Simulation summary

Q: What does PBEsol give for LuWO4 (space group #65)?
A: The Hill shear modulus is 74.70 GPa, the aggregate Young's modulus Y (VRH) is 199.4 GPa, the Hill-averaged Poisson ratio is 0.335, the longitudinal sound speed in the polycrystalline material is 5.654 km s⁻¹, the transverse acoustic velocity v_T in polycrystalline form is 2.818 km s⁻¹ and the θ_D from the mean sound velocity is 406.3 K.

Q: What does PBEsol give for CaMgPd2O6 (space group #38) (remark: doubtful)?
A: The ε_∞ (isotropic average) is 9.342 and the orientationally averaged refractive index in the long-wavelength limit is 3.057.

Task: estimate the HSE06 result for ZrV4W (space group #216) (under 6 GPa pressure).
Answer: computed energy gap 0.00 eV

Task: estimate the TM result for Ti3Ir2NiAl3 (space group #189).
Answer: D(E) averaged from about 0.2 eV below to about 0.2 eV above E_F 0.336 states/eV per atom

Task: estimate the PET-MAD-S 1.6+D3(BJ) (machine-learned potential) result for Rb2PdClF2Br (space group #38).
Answer: transverse acoustic velocity v_T in polycrystalline form 1.706 km s⁻¹ and θ_D from the mean sound velocity 194.7 K

Q: What does r2SCAN give for Tl2NaIrF6 (space group #225)?
A: The computed minimum direct energy gap is 2.307 eV.

Task: estimate the M06-SX result for MgPSe2Br (space group #12).
Answer: computed energy gap 1.55 eV

Task: estimate the HISS result for MnHfF6 (space group R-3) (remark: doubtful).
Answer: harmonic mean of the directional hole effective masses 1.628 m0

Q: What does rVV10 give for Ca3In3S3ICl2 (space group Cm)?
A: The harmonic mean of the directional hole effective masses is 0.605 m0, the Hill shear modulus is 10.85 GPa, the aggregate Young's modulus Y (VRH) is 27.84 GPa, the highest zone-center phonon frequency of the computed cell is 252.6 cm^-1, the mixing energy relative to CaInSCl and CaInSI in the R3m structure is 3.702 meV/atom and the Hill-averaged Poisson ratio is 0.282.

Q: What does LDA give for RuCo2Al3 (space group #123)?
A: The D(E) averaged from about 0.2 eV below to about 0.2 eV above E_F is 0.435 states/eV per atom.

Task: estimate the PBEsol+SOC result for CoSi (space group #62).
Answer: D(E) averaged from about 0.4 eV below to about 0.4 eV above E_F 0.541 states/eV per atom

Q: What does PBEsol give for BeZnSnPbSb4 (space group #82)?
A: The volume is 29.8 Å³/atom.

Task: estimate the LDA result for La4GaPS2 (space group #10).
Answer: D(E) averaged from about 0.2 eV below to about 0.2 eV above E_F 0.391 states/eV per atom

Task: estimate the MACE-MPA-0 (machine-learned potential) result for Cu3Au-type ZrPt3 (biaxially strained by +0.75% in the (001) plane).
Answer: energy difference ΔE with respect to the unstrained lattice 1.874 meV/atom and average of the two in-plane principal stresses (tension taken as positive) 2.374 GPa

Task: estimate the HSE06 result for Ba3SSe2 (space group #164).
Answer: volume 35.3 Å³/atom

Q: What does PBEsol give for Cs2AgAuTiS4 (space group C222) (at 1 GPa)?
A: The min. optical phonon freq. at Γ (imag. as negative) is 36.34 cm^-1, the ε_∞ (isotropic average) is 5.869 and the orientationally averaged refractive index in the long-wavelength limit is 2.422.

Task: estimate the DD-RSH-CAM result for Ag3SO4F (space group P-43m) (-3% uniaxial strain along [110]).
Answer: computed minimum direct energy gap 5.968 eV

Task: estimate the evGW@r²SCAN result for KRbMg2Ag2Te4 (space group C222).
Answer: computed energy gap 2.89 eV

Q: What does PBEsol give for Sc2MnAgC (space group P4/mmm) (+1.5% uniaxial strain along [001], other dimensions held)?
A: The magnetic moment is 0.00 μB/atom.

Task: estimate the PET-OMAD-S (machine-learned potential) result for YPt2Li (space group #139).
Answer: heat of formation -0.87 eV/atom

Q: What does optB88-vdW give for Ir3Au (space group #65) (in the Pt3Au lattice)?
A: The computed energy gap is 0.00 eV.

Q: What does SevenNet-0 (machine-learned potential) give for Pb3Sn3Se2Te4 (space group #12) (under biaxial strain of +3% in the (010) plane, other dimensions fixed)?
A: The min. optical phonon freq. at Γ (imag. as negative) is -44.25 cm^-1.

Task: estimate the HSE06 result for CuB2O4 (space group C2/c) (remark: not the ground state; without LO-TO splitting).
Answer: highest optical phonon frequency at Γ 1163 cm^-1

Q: What does PBEsol give for Hf4Mo (space group #166)?
A: The min. optical phonon freq. at Γ (imag. as negative) is 75.04 cm^-1, the phonon-limited in-plane resistivity ρ_ab at 300 K is 48.98 μΩ·cm, the phonon contribution to the c-axis resistivity at 300 K is 42.70 μΩ·cm, the electron-phonon coupling parameter is 0.624 and the mean free path of electrons at 300 K is 3.667 nm.